First-principles data

Tricarbonyl(1,3-cyclohexadiene)ruthenium adsorbed on a full inhibitor layer of bis(dimethylamino)dimethylsilane (bound by SiMe2(NMe2)2 + H* → SiC4H12N* + C2H7N; 2.1 per nm²), less one molecule per cell, on amorphous SiO2 with 4.1 OH per nm² (1.45 nm² cell, gas at 10 Pa) was studied in transition-state theory on r2SCAN+rVV10 (remark: not checked against measurements; one patch of a glass that a learned potential made; the reference layer relaxed to a lower form; the slab has a lower form; with estimated vibrations), where its log10(θ) at adsorption-desorption equilibrium for the intact molecule, 250 °C, reactions ignored equals -8.2.
MoO2Br2 adsorbed on a full inhibitor layer of (dimethylamino)trimethylsilane (bound by SiMe3(NMe2) → SiC5H14N* + ½ H2; 2.0 per nm²) on Mo (110), bare (1.54 nm² cell, gas at 10 Pa) was studied in transition-state theory on rev-vdW-DF2//r2SCAN+rVV10 (remark: not checked against measurements; the inhibitors move aside, over an unknown barrier; with estimated vibrations), where its log10(θ) at adsorption-desorption equilibrium for the intact molecule, 400 °C, reactions ignored equals 0.0.
Pentakis(dimethylamido)tantalum adsorbed on a full inhibitor layer of acetylacetone (enol) (bound by Hacac → C5H7O2* + ½ H2; 2.5 per nm²), less one molecule per cell, on bare Ru(0001) (1.57 nm² cell, gas at 10 Pa) was studied in transition-state theory on optB88-vdW//r2SCAN+rVV10 (remark: not checked against measurements; with estimated vibrations), where its log10(θ) at adsorption-desorption equilibrium for the intact molecule, 250 °C, reactions ignored equals -4.4.
HfCl4 adsorbed on a full inhibitor layer of 2,2,6,6-tetramethyl-3,5-heptanedione (enol) (bound by Hthd + NH2* → C11H19O2* + NH3; 1.7 per nm²) on amorphous Si3N4, surface groups: 4.3 NH2/nm² + 4.3 NH/nm² (1.16 nm² cell, gas at 10 Pa) was studied in transition-state theory on rev-vdW-DF2//r2SCAN+rVV10 (remark: not checked against measurements; one patch of a glass that a learned potential made; the slab has a lower form; with estimated vibrations), where its log10(θ) at adsorption-desorption equilibrium for the intact molecule, 250 °C, reactions ignored equals -9.9.